α-Sr2CrO4 [I4/mmm] by DFT (r2SCAN) -> net magnetic moment 0.00 μB/atom
tetragonal SmCo2Ge2 [#139] by DFT (r2SCAN) (remark: 4f moments left out) -> net magnetic moment 0.00 μB/atom
monoclinic Hg3TeS2 [#5] by r2SCAN+rVV10 -> net magnetic moment 0.00 μB/atom
cubic Zn4TeS3 [#215] by hybrid DFT (HSE06) -> net magnetic moment 0.00 μB/atom